First-principles data

PBE+U gives Al$_2$VO$_4$F (space group P3$_2$) a lattice constant a of 7.207 Å and a lattice constant c of 6.417 Å.
PBE+D3(BJ) gives PbGeCS (space group P3m1) ((0001)-plane biaxial strain: -0.5%) a lattice constant a of 3.379 Å, a lattice constant c of 8.045 Å, a density of 6.762 g/cm³, a mean distance to the nearest neighbour of 2.291 Å, a shortest distance from Pb to its first shell of neighbours of 2.640 Å and a longest distance from Pb to its first shell of neighbours of 2.640 Å.
DFT-PBE gives SnMgN$_2$ (space group P3m1) ((0001)-plane biaxial strain: -3%) a lattice constant a of 3.349 Å, a lattice constant c of 5.700 Å, a density of 5.129 g/cm³, a mean distance to the nearest neighbour of 2.042 Å, a shortest distance from Sn to its first shell of neighbours of 2.000 Å and a longest distance from Sn to its first shell of neighbours of 2.128 Å.
DFT-PBEsol gives SnPbAu$_2$Li$_4$ (space group R3m) a lattice constant a of 4.604 Å, a lattice constant c of 22.62 Å, a density of 8.970 g/cm³ and a mean distance to the nearest neighbour of 2.775 Å.
DFT-PBEsol gives CoNiB (space group Ima2) (+0.8% biaxial strain in the (001) plane) a lattice constant a of 4.190 Å, a lattice constant b of 4.955 Å, a lattice constant c of 4.885 Å, a density of 8.411 g/cm³, a mean distance to the nearest neighbour of 2.100 Å and a shortest distance from Co to its first shell of neighbours of 2.096 Å.
DFT (LDA) gives Ni$_{12}$FeMn$_3$ (space group P4/mmm) ((001)-plane biaxial strain: +3%) a lattice constant a of 3.558 Å, a lattice constant c of 13.34 Å, a density of 9.098 g/cm³, a mean distance to the nearest neighbour of 2.432 Å, a shortest distance from Mn to its first shell of neighbours of 2.435 Å and a longest distance from Mn to its first shell of neighbours of 2.516 Å.
DFT-PBEsol predicts that Ce$_2$BeAs$_2$Te (space group P$\bar{6}$m2) (at p = 3 GPa) has a lattice constant a of 4.351 Å, a lattice constant c of 10.57 Å, a density of 5.427 g/cm³, a mean distance to the nearest neighbour of 2.491 Å, a shortest distance from Be to its first shell of neighbours of 2.038 Å and a longest distance from Be to its first shell of neighbours of 2.038 Å.
DFT-PBEsol gives Sn$_2$NiAg$_5$ (space group Pmmn) ((100)-plane biaxial strain: +0.8%) a lattice constant a of 4.610 Å, a lattice constant b of 5.792 Å, a lattice constant c of 10.36 Å, a density of 10.04 g/cm³, a mean distance to the nearest neighbour of 2.808 Å and a shortest distance from Ag to its first shell of neighbours of 2.786 Å.
DFT-PBE gives Mn$_{23}$La$_6$C (space group Fm$\bar{3}$m) a lattice constant a of 12.26 Å.
DFT-PBEsol gives Lu$_2$YF$_9$ (space group P$\bar{3}$m1) (+2% [11$\bar{2}$0] uniaxial strain) a lattice constant a of 3.875 Å, a lattice constant c of 12.84 Å, a density of 5.986 g/cm³, a mean distance to the nearest neighbour of 2.200 Å, a shortest distance from Lu to its first shell of neighbours of 2.131 Å and a longest distance from Lu to its first shell of neighbours of 2.311 Å.
DFT-PBE predicts that PbSn$_2$Si$_5$ (space group Pm) has a lattice constant a of 5.977 Å, a lattice constant b of 4.201 Å, a lattice constant c of 8.380 Å, a density of 4.617 g/cm³, a mean distance to the nearest neighbour of 2.465 Å and a β of the conventional cell of 90.30 °.
rev-vdW-DF2 gives SiC (space group P-6m2) (started as P-6m2) a lattice constant a of 3.097 Å, a lattice constant c of 6.644 Å, a density of 2.412 g/cm³, a mean distance to the nearest neighbour of 1.788 Å and a shortest distance from Si to another atom of 1.788 Å. In the lab, SiC (4H, P63mc) shows a density of 3.16 g/cm³.
PBE+U predicts that Mn$_2$SrSb$_2$O$_8$ (space group R$\bar{3}$) has a lattice constant a of 5.398 Å and a lattice constant c of 22.55 Å.
DFT-PBEsol gives ordered HgSe$_{0.5}$Te$_{0.5}$ (space group R3m) a lattice constant a of 4.474 Å, a lattice constant c of 21.90 Å, a density of 7.974 g/cm³ and a mean distance to the nearest neighbour of 2.695 Å.
DFT-r2SCAN gives Ta$_7$ZrC$_8$ (space group P2/m) (at p = 2.5 GPa) a lattice constant a of 5.490 Å, a lattice constant b of 3.171 Å, a lattice constant c of 10.51 Å, a density of 13.40 g/cm³, a mean distance to the nearest neighbour of 2.229 Å and a shortest distance from Ta to its first shell of neighbours of 2.210 Å.
DFT-PBE gives SnGe5Se2Te4 (space group Cm) (+2% uniaxial strain along [001]) a lattice constant a of 14.00 Å, a lattice constant b of 4.187 Å, a lattice constant c of 12.33 Å, a density of 5.708 g/cm³, a mean distance to the nearest neighbour of 2.760 Å and a shortest distance from Sn to its first shell of neighbours of 2.846 Å.